Calculated properties

According to RPBE//rev-vdW-DF2, PF$_3$ on Co/Si-terminated CoSi(100) with 15.4 preadsorbed Si atoms per nm² (1.56 nm² surface supercell) (remark: the same calculation in rev-vdW-DF2 missed its lab check on clean surfaces; the layer is metastable; the clean surface's cell may differ in width; it binds differently on the clean surface) has a coverage-induced change in adsorption energy from the clean surface (positive if weaker) of 1.40 eV.
At the optB88-vdW//rev-vdW-DF2 level, HCl adsorbed on Ru(0001) with an Cl precoverage of 7.9 nm⁻² (1.02 nm² surface supercell) (remark: the same calculation in rev-vdW-DF2 missed its lab check on clean surfaces; an adsorbed state may be short-lived; it binds differently on the clean surface) shows a coverage-induced change in adsorption energy from the clean surface (positive if weaker) of 0.16 eV.
According to r2SCAN+rVV10//rev-vdW-DF2, MoOI$_2$ adsorbed on Mo(110) with an O precoverage of 8.0 nm⁻² (1.12 nm² surface supercell) (remark: the same calculation in rev-vdW-DF2 missed its lab check on clean surfaces; the layer rearranges into a higher form than its reference, and a lower one may exist; an adsorbed state may be short-lived) has a coverage-induced change in adsorption energy from the clean surface (positive if weaker) of 1.77 eV.
According to r2SCAN+rVV10//rev-vdW-DF2, Ir(MeCp)(chd) adsorbed on Ir(111) precovered with 5.6 CO per nm² (1.61 nm² cell, chd: 1,3-cyclohexadiene) (remark: the same calculation in rev-vdW-DF2 missed its lab check on clean surfaces; includes a transfer of charge that depends on the cell, and is probably overstated; it binds differently on the clean surface) has a coverage-induced change in adsorption energy from the clean surface (positive if weaker) of 0.38 eV.
At the r2SCAN+rVV10//rev-vdW-DF2 level, Rh(C2H4)2(acac) adsorbed on Rh(111) precovered with 15.9 Si per nm² (1.57 nm² cell, acac: acetylacetonate) (remark: the same calculation in rev-vdW-DF2 missed its lab check on clean surfaces; it may split as it lands; the slab's lower magnetic state isn't used; it binds differently on the clean surface) shows a coverage-induced change in adsorption energy from the clean surface (positive if weaker) of 2.06 eV.
According to optB88-vdW//rev-vdW-DF2, an adsorbed C atom on the mixed Al–Sc termination of Al$_3$Sc(111) in the presence of preadsorbed N (14.6 atoms nm⁻²) (1.16 nm² surface supercell) (remark: the same calculation in rev-vdW-DF2 missed its lab check on clean surfaces; the surface itself rearranges; the layer rearranges into a higher form than its reference, and a lower one may exist; an adsorbed atom has sunk below the surface; the layer has a lower arrangement that the search missed; may include a further rebuilding of the surface) has a coverage-induced change in adsorption energy from the clean surface (positive if weaker) of -0.75 eV.
According to rev-vdW-DF2, Al(CH3)2Cl adsorbed on Al-terminated θ-CuAl2(001) precovered with 2.2 acac per nm² (1.83 nm² cell, acac: acetylacetonate) (remark: this method missed its lab check on clean surfaces; the surface itself rearranges; the layer has a lower arrangement that the search missed; the clean surface's cell may differ in width; it binds differently on the clean surface) has a coverage-induced change in adsorption energy from the clean surface (positive if weaker) of -0.18 eV.
At the r2SCAN+rVV10//rev-vdW-DF2 level, Ni(iPr-amd)2 adsorbed on Al/Ni-terminated NiAl(110) precovered with 2.4 CH3 per nm² (1.64 nm² cell, iPr-amd: N,N'-diisopropylacetamidinate) (remark: the same calculation in rev-vdW-DF2 missed its lab check on clean surfaces; it binds differently on the clean surface) shows a coverage-induced change in adsorption energy from the clean surface (positive if weaker) of 0.76 eV.
According to optB88-vdW//rev-vdW-DF2, SiH$_2$Cl on Ni/Si-terminated NiSi(111) with preadsorbed Cp (1.9 nm⁻²) (1.54 nm² surface supercell) (remark: the same calculation in rev-vdW-DF2 missed its lab check on clean surfaces; the clean surface's cell may differ in width) has a coverage-induced change in adsorption energy from the clean surface (positive if weaker) of -0.15 eV.